[r2SCAN meta-GGA] a regular Si-Si bond near the interface of SiO2 on Si(001) (model 3), 1.6 Å into the Si from interface 1, total charge 0, reaction: Si-Si + HF → Si-F + H-Si (remark: one path at one site in one model; an end point may not be fully relaxed; not checked against measurements): energy of the initial state relative to the neutral site alone and HF in the gas = -0.19 eV, energy of the transition state relative to the neutral site alone and HF in the gas = 1.60 eV, energy of the final state relative to the neutral site alone and HF in the gas = -0.44 eV